Relaxed structures from a DFT study of H at the Σ5 (001) twist grain boundary in fcc Cu

They can include metastable forms and reference structures, such as a clean host or a free molecule. Learned potentials proposed many of the starting structures, and made any amorphous part.

A bicrystal and its third vector (Cu75H), relaxed in r2SCAN:
76
Lattice="5.6536 0 0.0054 0 5.6536 0.0007 -2.796 -0.5227 27.5011" pbc="T T T"
Cu 1.971 0.35 0.184
Cu 4.275 1.343 0.19
Cu 0.791 2.516 0.192
Cu 5.451 4.82 0.182
Cu 2.564 1.999 1.925
Cu 4.79 3.115 1.922
Cu 1.449 4.227 1.921
Cu 3.677 5.342 1.92
Cu 0.295 0.842 1.985
Cu 1.998 0.277 3.725
Cu 4.244 1.409 3.725
Cu 0.858 2.547 3.725
Cu 3.12 3.671 3.735
Cu -0.272 4.793 3.723
Cu 0.293 0.842 5.51
Cu 2.554 1.975 5.517
Cu 4.816 3.106 5.521
Cu 1.423 4.238 5.519
Cu 3.688 5.364 5.52
Cu 1.988 0.278 7.308
Cu 4.252 1.407 7.305
Cu 0.857 2.54 7.306
Cu 3.12 3.672 7.312
Cu -0.271 4.802 7.32
Cu 0.293 0.852 9.102
Cu 2.555 1.974 9.087
Cu -0.837 3.097 9.103
Cu 1.428 4.235 9.107
Cu 3.68 5.369 9.105
Cu 1.994 0.303 10.902
Cu 4.223 1.421 10.906
Cu 0.887 2.526 10.904
Cu 3.115 3.647 10.898
Cu -0.274 4.804 10.857
Cu 1.369 4.273 12.637
Cu 3.735 5.318 12.648
Cu 0.225 0.843 12.667
Cu -0.771 3.114 12.656
Cu 2.565 1.985 12.872
H 2.512 4.88 13.756
Cu -0.249 4.826 14.64
Cu 0.894 1.514 14.844
Cu 3.116 0.368 14.875
Cu -1.378 2.508 14.855
Cu 2.073 3.657 14.863
Cu 1.433 -0.256 16.61
Cu -0.789 0.852 16.608
Cu 0.315 3.169 16.605
Cu 3.742 4.276 16.614
Cu 2.585 2.012 16.655
Cu 3.155 0.31 18.403
Cu 0.882 1.446 18.411
Cu -1.36 2.578 18.41
Cu 2.019 3.711 18.407
Cu -0.237 4.837 18.426
Cu 1.46 -0.251 20.201
Cu -0.806 0.882 20.204
Cu 2.587 2.011 20.191
Cu 0.327 3.142 20.215
Cu -1.936 4.273 20.201
Cu 3.152 0.318 21.986
Cu 0.894 1.439 21.994
Cu -1.379 2.576 21.994
Cu 2.031 3.707 21.996
Cu -0.239 4.846 21.997
Cu 0.328 3.14 23.736
Cu 1.483 -0.24 23.799
Cu -0.829 0.874 23.797
Cu 2.596 1.987 23.802
Cu -1.945 4.298 23.797
Cu 0.82 1.464 25.539
Cu -1.348 2.649 25.534
Cu 2.001 3.642 25.535
Cu -0.173 4.816 25.527
Cu -2.493 0.321 25.756
Cu 0.344 3.152 27.468
